Calculated properties

We ran rev-vdW-DF2 with spin-orbit coupling on a bilayer of GaSe-type In2SeTe (Se-In-In-Te from the bottom) in AbbA CaaC stacking (sites lettered from the bottom, anions in capitals) (remark: not checked against measurements) and found that its valence band maximum at the Γ point with respect to the top-surface vacuum level is -4.991 eV, its projected weight of the highest-energy valence band state on layer 1 from the bottom is 99 %, its projected weight of the highest-energy valence band state on layer 2 from the bottom is 1 %, its Γ-point CB edge position vs. top vacuum level is -4.514 eV, its layer-resolved CBM weight (layer 1, numbered bottom to top) is 40 % and its layer-resolved CBM weight (layer 2, numbered bottom to top) is 60 %.
When the reaction Si2H5* → SiH2* + SiH3* (decomposition of an adsorbed fragment; the group's SiH3 moves to a surface Si atom that is two bonds from its site, and its Si atom bonds to a surface Ge atom that is two bonds from its site) at the two atoms of one dimer (Si-Si2H5 and Si-H) on otherwise clean pseudomorphic Si0.5Ge0.5(001)-2×1 on Si (−2.0% in-plane strain) (2.36 nm² cell) is calculated with r2SCAN+rVV10 (remark: this method missed its lab check on barriers; a lower path may exist; one random arrangement of the alloy; the reference surface isn't in its lowest form), the forward barrier from the beginning of the reaction path is 1.91 eV.
When a bilayer of GaSe-type Ga2SSe (S-Ga-Ga-Se from the bottom) on H-MoTe2 sliding from AbA BaaB to AbA CbbC stacking (sites lettered from the bottom, anions in capitals, strained to a common lattice) is calculated with LDA (remark: not checked against measurements; the LDA lacks long-range dispersion), the interlayer binding energy (in AbA BaaB stacking) is 10.72 meV/Å².
We ran PBE0-D3(BJ)//ωB97X-D3(BJ) on the gas-phase ion-pair formation e⁻ + PH2(hmds) → PH(hmds)⁺ + H⁻ + e⁻ (hmds: bis(trimethylsilyl)amido) (remark: not checked against measurements) and found that its 0 K thermochemical threshold energy is 8.94 eV.
When one HCl molecule in GeS2 (amorphous) (at one cell's lowest site, centred 3.38 Å from the nearest atom of the undisturbed glass, closest contact H to S 2.23 Å) is calculated with r2SCAN on r2SCAN+rVV10 geometries (remark: not checked against measurements; a learned potential made the glass; for the intact gas, which may also react with the glass), the incorporation energy relative to the isolated gas species (negative if bound) is -0.20 eV.
When subsurface F_i beneath Co/Si-terminated CoSi2(110) (the most weakly bound atom of an adsorbed layer of 4.9 F atoms/nm² (4 per cell), with the others left on the surface, most stable site up to 2.15 Å deep) is calculated with r2SCAN+rVV10 on rescaled rev-vdW-DF2 geometries (remark: the same calculation in rev-vdW-DF2 missed its lab check on pure metals; metastable, as a structure with a displaced host atom lies over 1 eV lower), the relative energy vs. surface F is 3.85 eV.
When Ti on Hf's site next to Y on Hf's site in HfZrO4 (Pc) (polar orthorhombic phase, Hf and Zr in alternate (001) planes, charge 0, spin 1/2, about C1 symmetry, nucleus: Zr with 7 O at 2.03 to 2.29 Å, 2.27 Å from the atom with the most spin) is calculated with HSE06 (remark: not checked against measurements; a lower, rearranged state exists), the ⁹¹Zr quadrupole coupling constant CQ is -35.7 MHz and the EFG asymmetry parameter η is 0.46.
When an O atom (in Cl2MoO; bonded to Mo, and to Rh of the surface) of reacted MoOCl4 (split into Cl2MoO (on Rh) and 2 × Cl (on Rh)) on Rh(111) (clean surface) (coverage 1.01 per nm²) is calculated with RPBE ΔSCF on r2SCAN+rVV10 geometries (remark: its lab check passed, but had no case like this; other products may be lower), the O 1s core-level binding energy (CLBE, Fermi-level reference, aligned to one measured peak) is 530.28 eV.
When the reaction 9 Cu(P(CH3)3)(acac)(g) + 13 Al(C2H5)3(g) → Cu9Al4(s) + 9 Al(C2H5)2(acac)(g) + 9 P(CH3)3(g) + 21 C2H4(g) + 21/2 H2(g) (acac: acetylacetonate) is calculated with ωB97M-V with measured sublimation enthalpies and rev-vdW-DF2's formation energy of the solid (remark: this method missed its lab check), the reaction enthalpy at 298 K is -7.16 eV.
When an O atom (bonded to 2 Ga and 1 Zn at 1.86 to 2.08 Å) in a-InGaZnO (In:Ga:Zn = 1:4:1) (defect-free, quenched sample 3) is calculated with r²SCAN (remark: such values missed their lab check; a learned potential made the glass), the ¹⁷O quadrupolar coupling constant C_Q is 4.82 MHz and the EFG asymmetry parameter η is 0.66.
We ran HSE06 ΔSCF on r2SCAN+rVV10 geometries on a surface O atom (bonded to 2 Ti, and to Cl of the adsorbate; 0.9 Å below the adsorbate-free surface's top heavy atom) beside intact adsorbed ClF3 on anatase TiO2(001) hydroxylated to 4.7 terminal OH groups/nm² (coverage 0.78 per nm²) (remark: its lab check passed, but had no case like this; the real surface's full reconstruction is left out; partly dissociated, with a bond stretched by over 18%) and found that its binding energy Eb of the oxygen 1s level with respect to the vacuum level of the surface without adsorbates (calibrated to one measured line) is 537.11 eV and its EB(O 1s) − EB(substrate O 1s) is 1.36 eV.
When the band of the rock of CH3 bonded to Al (2 modes per cell) at the reacting site before the step AlMe2* → AlMe* + Me* (earlier: AlMe3 monomer dissociates at its bond to Me) on bare Ru(0001) (1.0 nm² cell) is calculated with r2SCAN+rVV10 (remark: such values missed their lab check in r2SCAN+rVV10; one Me had left the Al atom beforehand, which the equation doesn't show; other bonds also changed, which the equation doesn't show), the intensity-weighted ⟨ν̃_harm⟩ is 611 cm⁻¹ and the vibrational wavenumber in the harmonic approximation with hydrogen exchanged for deuterium is 470 cm⁻¹.
We ran RPBE on a regular Hf-O bond near the interface of orthorhombic HfO2(100) on amorphous SiO2 (0.6 Å into the orthorhombic HfO2 from interface 1, total charge 0, reaction: Hf-O + H2O → Hf-OH + H-O) (remark: one path at one site in one model; not checked against measurements) and found that its reaction energy, ΔE is 0.62 eV.
We ran PBEsol + Landauer transport on Si at the Σ3 (111) symmetric tilt boundary about [1-10] in bcc W (interstitial, 2.87 solute atoms per nm²) (remark: the same calculation in r2SCAN missed its lab check on pure metals' clean boundaries; may not be converged) and found that its excess specific resistance relative to the clean boundary is -0.12 fΩ m², its ASR (area-specific resistance) is 1.30 fΩ m², its mean electron reflection probability is 54.7 % and its G/A (Landauer) is 0.4217 ×10¹⁵ S/m².
We ran DD-RSH-CAM on Co_{Nb} in ferroelectric lithium niobate (remark: this charge state isn't settled) and found that its closest cobalt–oxygen distance, charge state +6 is 1.74 Å, its displacement of Co from the lattice site in charge state +6 is 1.27 Å, its closest cobalt–oxygen distance, charge state +4 is 1.81 Å, its displacement of Co from the lattice site in charge state +4 is 0.81 Å, its closest cobalt–oxygen distance, charge state 0 is 1.83 Å and its displacement of Co from the lattice site in charge state 0 is 0.26 Å.
When the band of the O-H stretch of hydrogen-bonded OH bonded to Si (the higher in wavenumber of 2 such; one mode per cell) at the reacting site before the step O-H* + SiMe3(NC4H8) → O-SiMe2(NC4H8)* + CH4 on amorphous SiO2 with 4.1 OH/nm² (1.5 nm² cell) is calculated with GGA-PBEsol (remark: such values missed their lab check in r2SCAN+rVV10; one small patch, and a learned potential made the glass), the ν̃_harm is 3332 cm⁻¹.
When an F atom (bonded to Xe) of intact adsorbed XeF2 on clean m-ZrO2(-111) (coverage 0.75 per nm²) is calculated with r2SCAN on r2SCAN+rVV10 geometries (remark: at best metastable, as a reacted form is lower), the Bader effective charge of fluorine in the ground state is -0.56 e.
When HCOOH(ads) → CHOH(ads) + O(ads) on Mo(110) at a (CH3)3CN precoverage of 2.9 nm⁻² (1.75 nm² cell) is calculated with rev-vdW-DF2 (remark: this method missed its lab check on clean surfaces' barriers; any barrier to entering the layer is left out), the TS energy vs. gas-phase reactant is -0.90 eV.
We ran r²SCAN on Va_{In}-mediated Be_{In} diffusion in cubic indium phosphide (F-43m) (path: the lowest for long-range travel, charge -4) (remark: the pair may not be bound; this method missed its lab check) and found that its lowest eigenvalue of the saddle-point elastic dipole tensor relative to the orientation-averaged ground state (positive for lattice expansion) is -0.4 eV, its intermediate principal value of the saddle-point elastic dipole tensor relative to the orientation-averaged ground state (positive = expansive) is 3.2 eV and its highest principal value of the activation elastic dipole tensor (saddle point minus orientation-averaged ground state, positive for expansion) is 8.4 eV.
We ran r2SCAN on r2SCAN+rVV10 geometries on an N atom (bonded to H and 2 C, and to Hf of the surface) of intact adsorbed HNMe2 on clean m-HfO2(-111) (coverage 0.76 per nm²) and found that its Bader effective charge of nitrogen in the ground state is -1.25 e, its Q_Bader of N (final state, incl. core-hole charge) is -1.24 e and its Bader electron gain ΔN of the adsorbate in response to core ionization (overestimates the transferred charge) is 0.17.
We ran HSE06 ΔSCF on r2SCAN+rVV10 geometries on a surface N atom (bonded to H and 3 Ga; level with the adsorbate-free surface's top heavy atom) beside reacted HCl (split into Cl (on Ga) and H (on N)) on clean GaN(10-10) (coverage 1.01 per nm²) (remark: its lab check passed, but had no case like this; other products may be lower) and found that its binding energy Eb of the nitrogen 1s level with respect to the vacuum level of the surface without adsorbates (calibrated to one measured line) is 402.68 eV and its EB(N 1s) − EB(substrate N 1s) is 0.90 eV.
When O3 adsorbed on Ir(111) precovered with 1.9 hfac per nm² (1.61 nm² cell, hfac: hexafluoroacetylacetonate) is calculated with rev-vdW-DF2 (remark: the layer rearranges into a higher form than its reference, and a lower one may exist; an adsorbed state may be short-lived; it may split as it lands), the total net Bader charge summed over the adsorbate atoms is -0.79 e, the Δφ on adsorption is 0.08 eV and the maximum harmonic vibrational wavenumber of the adsorbate is 724 cm⁻¹.
When one adsorbed O atom on an Zr(0001) substrate is calculated with GGA-PBEsol, the minimum adatom–Zr distance in the ground-state adsorption geometry is 2.06 Å, the height above the topmost atom of the clean surface at the most stable adsorption site is 1.08 Å, the Hirshfeld spin moment (absolute value) of the adsorbed atom at its global-minimum adsorption site is 0.00 μ_B and the ΔE(hcp − fcc) is 0.342 eV.
When gaseous Mo(PF3) (name: (trifluorophosphine)molybdenum) is calculated with binary-encounter-Bethe (BEB) theory on G0W0 levels//ωB97X-D3(BJ) (remark: not checked against measurements; a ground state's spin is unsure), the maximum total ionisation cross section by electron impact is 13.9 Å² and the peak position of the electron-impact ionization cross section is 79 eV.
When the band of the bend of CH bonded to two C and Ru (mixed with the wag of CH2 bonded to two C; the 2nd highest in wavenumber of 7 such; one mode per cell) at the reacting site after the step Ru(chd)(CO)3 → Ru(chd)(CO)2* + CO (chd = 1,3-cyclohexadiene) on β-Si3N4(0001) with surface densities of 6.0 nm⁻² for NH2 and 6.0 nm⁻² for NH (1.5 nm² cell) is calculated with rev-vdW-DF2 (remark: such values missed their lab check in r2SCAN+rVV10; the product may have lower forms), the ν̃_harm is 1312 cm⁻¹.
When migration of the Au interstitial in niobium diboride (NbB2) (P6/mmm) is calculated with PBEsol on r2SCAN geometries (remark: not checked against measurements), the ΔE (true interstitial − most stable form, on a host atom's site) is 4.52 eV.
We ran HISS on Sn on Ga's site with added H near the interface of amorphous Al2O3 on β-Ga2O3(-201) (0.5 Å into the β-Ga2O3 from interface 1) (remark: one site in one model; includes a wider rearrangement of the stack; the same calculation in HSE06 missed its lab check) and found that its (+2/0) charge-state transition level above the valence-band edge of β-Ga2O3 is 4.13 eV.
We ran rev-vdW-DF2//r2SCAN+rVV10 on SiMe3(NHSiMe3) adsorbed on bare rutile SnO2(110) (coverage 0.78 per nm², reacted: split into SiC3H10N (on O) and SiC3H9 (on O), 1 Si-C and 1 Si-N bonds opened and 1 C-N bond formed) (remark: not checked against measurements; electrons probably enter the slab's conduction band, so it's sensitive to the cell and method; depends on the slab's thickness; other products may be lower) and found that its reactive chemisorption energy, gas-phase reference (negative = exothermic) is -3.31 eV.
When migration of the Cr interstitial in tantalum (Ta) (P42/mnm) is calculated with r²SCAN (remark: not checked against measurements), the formation energy of the highest transition state for Cr migration, referenced to bulk Cr is 4.01 eV.
When 2H-WSe2 (P63/mmc) with Tc on 4.17% of the W sites (6.7×10²⁰ cm⁻³) (bulk layered crystal, periodic array of neutral dopants, at the undoped r2SCAN+rVV10 lattice, site symmetry mm2) is calculated with r2SCAN+rVV10 (remark: not checked against measurements; another form is close in energy, and other methods may prefer it), the average distance from Tc to its nearest neighbors is 2.513 Å, the minimum nearest-neighbor bond length d_min of Tc is 2.474 Å, the longest Tc nearest-neighbor bond length is 2.532 Å, the displacement of the Tc atom from its ideal lattice site is 0.15 Å, the total magnetic moment per dopant is 0.99 μ_B and the mean radius R1 of the replaced atom's first coordination shell in the dopant-free host is 2.533 Å.
We ran optB88-vdW//rev-vdW-DF2 on the reaction AlH(Cp)* → Al(Cp)* + H* on Al/Cu-terminated θ-CuAl2(101) (remark: this method puts whole depositions too far uphill) and found that its ΔE_rxn (species adsorbed separately) is -0.12 eV.
We ran r2SCAN with a full core hole on an O atom (neighbours Ga at 1.83 Å (which has 4 O), Ga at 1.87 Å (5 O), In at 2.16 Å (6 O)) in amorphous indium gallium oxide with an atomic In:Ga ratio of 1:2 (defect-free, quenched sample 5, 1 eV broadening, energy scale calibrated to ZnO's measured peak) (remark: such values missed their lab check; a learned potential made the glass) and found that its leading-edge position of the O K-edge XAS at σ_abs = 0.25 Mb is 532.79 eV, its O K-edge XAS centroid (528–548 eV) is 538.58 eV, its 1st peak energy in O K-XANES (of 3 peaks) is 534.4 eV, its E_peak (O K-edge XAS, 2nd of 3 peaks) is 537.2 eV and its hν at O K-edge XAS peak 3 of 3 is 539.7 eV.